AgCNS [C2/c] (-1.5% biaxial strain in the (100) plane, other dimensions held) was studied in r2SCAN, where its harmonic mean of the directional hole effective masses equals 1.246 m0, its strain energy equals 1.814 meV per atom and its mean in-plane stress (negative in compression) equals -0.867 GPa.

Within r2SCAN, CaAu$_{2}$SiSe$_{4}$ [I222] is found to have a harmonic mean of the directional hole effective masses of 0.615 m0.

Within PBEsol, a freestanding sheet of AgAs$_{2}$BiSe$_{6}$ (at the lattice parameters of AgP$_{2}$BiSe$_{6}$) is found to have a harmonic mean of the directional hole effective masses of 0.212 m0.

ordered Mg$_{0.8}$Zn$_{0.2}$Te [R3m] was studied in vdW-DF2, where its harmonic mean of the directional hole effective masses equals 0.337 m0.

Within r2SCAN, ordered Mg$_{0.5}$Hg$_{0.5}$S [Pmc2$_{1}$] is found to have a harmonic mean of the directional hole effective masses of 0.567 m0.

CsHI$_{2}$ [I4/mcm] was studied in r2SCAN, where its harmonic mean of the directional hole effective masses equals 0.971 m0.

YCoZn$_{4}$ [F$\bar{4}$3m] (at 7.5 GPa) was studied in optPBE-vdW (remark: doubtful: the gap is so narrow that the bands may be inverted), where its harmonic mean of the directional hole effective masses equals 0.172 m0.

LiYTi2O6 [R3] (+1% uniaxial strain along [11-20]) was studied in HSE06 (remark: doubtful), where its harmonic mean of the directional hole effective masses equals 5.943 m0.

Ga$_{2}$F$_{3}$ [C2/m] was studied in r2SCAN (remark: doubtful), where its harmonic mean of the directional hole effective masses equals 1.730 m0.

CClN [Pmmn] (at 3 GPa) was studied in rVV10 (remark: doubtful), where its harmonic mean of the directional hole effective masses equals 1.987 m0.

wurtzite AlN [P63mc] (+1.12% shear strain between [11-20] and [1-100]) was studied in HLE17, where its harmonic mean of the directional hole effective masses equals 0.751 m0.

gamma-TaNO ([100]–[010] shear strain: +1.5%) was studied in PBEsol (remark: doubtful), where its harmonic mean of the directional hole effective masses equals 1.057 m0.

Cu$_{3}$NbS$_{4}$ [P$\bar{4}$3m] (at the lattice parameters of Cu$_{3}$VS$_{4}$) was studied in revTPSS, where its harmonic mean of the directional hole effective masses equals 0.751 m0.

Be$_{2}$Mg$_{3}$Se$_{2}$Te$_{3}$ [R3m] was studied in r2SCAN+rVV10, where its harmonic mean of the directional hole effective masses equals 0.487 m0.

Mg$_{3}$Nb$_{2}$S$_{8}$ [C2/m] was studied in r2SCAN-L, where its harmonic mean of the directional hole effective masses equals 1.166 m0.

C$_{2}$H$_{3}$P [Cmc2$_{1}$] (at the lattice parameters of C$_{2}$H$_{3}$As) was studied in vdW-DF2 (remark: doubtful), where its harmonic mean of the directional hole effective masses equals 2.764 m0.

KTaSe$_{2}$ [P6$_{3}$/mmc] was studied in WC, where its harmonic mean of the directional hole effective masses equals 0.548 m0.

GeS$_{2}$ [P2$_{1}$/c] was studied in r2SCAN (remark: doubtful), where its harmonic mean of the directional hole effective masses equals 1.724 m0.

Within mBEEF, C$_{14}$H$_{8}$S$_{6}$ [P2$_{1}$/c] (at 4 GPa) is found to have a harmonic mean of the directional hole effective masses of 1.830 m0.

Within MS2, ordered Ga$_{0.5}$Al$_{0.5}$P$_{0.5}$As$_{0.5}$ [P3m1] (biaxial ε$_{∥}$ = -1.5%, (0001) plane) is found to have a harmonic mean of the directional hole effective masses of 0.232 m0, a strain energy of 6.376 meV per atom and a mean in-plane stress (negative in compression) of -3.088 GPa.

Within PBEsol, ordered Ba$_{0.5}$Sr$_{0.5}$SnH$_{6}$ [R$\bar{3}$m] is found to have a harmonic mean of the directional hole effective masses of 0.943 m0.

Cd$_{5}$OTe$_{4}$ [I$\bar{4}$m2] (uniaxial [001] strain of -1.2%) was studied in r2SCAN, where its harmonic mean of the directional hole effective masses equals 0.784 m0, its strain energy equals 0.377 meV per atom and its applied uniaxial stress (σ > 0 for tension) equals -0.317 GPa.

Within PBEsol, Y$_{2}$S$_{2}$Se [Immm] (at the lattice parameters of Bi$_{2}$S$_{2}$Se) (remark: doubtful) is found to have a harmonic mean of the directional hole effective masses of 0.428 m0.

MgZn3SeTe3 [P3m1] was studied in r2SCAN, where its harmonic mean of the directional hole effective masses equals 0.309 m0.

Within PBEsol+D3, NaCl [R3m] (biaxial ε$_{∥}$ = +1.5%, (11$\bar{2}$0) plane) is found to have a harmonic mean of the directional hole effective masses of 2.523 m0.

SiO$_{2}$ [P6$_{2}$22] was studied in GLLB-SC (remark: doubtful), where its harmonic mean of the directional hole effective masses equals 5.323 m0.

La$_{2}$LuScO$_{6}$ [P$\bar{6}$m2] was studied in r2SCAN, where its harmonic mean of the directional hole effective masses equals 1.677 m0.

Within r2SCAN+D4, C$_{4}$H$_{6}$N$_{4}$O$_{3}$S$_{2}$ [P$\bar{1}$] (remark: doubtful) is found to have a harmonic mean of the directional hole effective masses of 6.125 m0.

ordered Ga$_{0.4}$Al$_{0.6}$N [Imm2] ([001]–[100] shear strain: +6.75%) was studied in mBJ, where its harmonic mean of the directional hole effective masses equals 0.713 m0.

Within PBEsol, double perovskite Ba2YSbO6 [Fm-3m] (remark: doubtful) is found to have a harmonic mean of the directional hole effective masses of 1.299 m0.

ordered In$_{0.5}$Ga$_{0.5}$S$_{0.5}$Se$_{0.5}$ [Pmn2$_{1}$] (biaxial ε$_{∥}$ = +2%, (001) plane) was studied in r2SCAN (remark: doubtful), where its harmonic mean of the directional hole effective masses equals 0.735 m0.

In3Al3P2As4 [P3m1] (+1.5% biaxial strain in the (0001) plane, other dimensions held) was studied in r2SCAN, where its harmonic mean of the directional hole effective masses equals 0.200 m0, its strain energy equals 5.594 meV per atom and its mean in-plane stress (negative in compression) equals 2.368 GPa.